| crystal | symmetry | functional | remark | net moment [μB per atom] |
|---|---|---|---|---|
| orthorhombic WO3 | Aem2 | HSE06 | - | 0.00 |
| rhombohedral MgGa6SiO12 | R-3 | r2SCAN | - | 0.00 |
| orthorhombic YAlC | Cmcm | rev-vdW-DF2 | - | 0.00 |
| orthorhombic HgZn2Se3 | Imm2 | r²SCAN+rVV10 | - | 0.00 |
| cubic Sc3MgAl12 | Im-3m | r2SCAN | - | 0.00 |
| monoclinic Y4Cr2NbSbO14 | C2/m | r²SCAN+U | the magnetic order is undecided | 0.27 |
| orthorhombic Be8GeSi2As2Se7 | Pmn21 | r2SCAN | - | 0.00 |
| cubic Ir3InB | Pm-3m | r2SCAN | - | 0.00 |
| K2NiF4-type Ba2RuO4 | I4/mmm | r2SCAN | the magnetic order is undecided | 0.29 |
| hexagonal Ti3AlB8 | P6/mmm | r2SCAN | - | 0.00 |
| trigonal Sc2SbBr2 | P-3m1 | r2SCAN | - | 0.00 |
| tetragonal LiTiWO4 | P4122 | r²SCANh | - | 0.00 |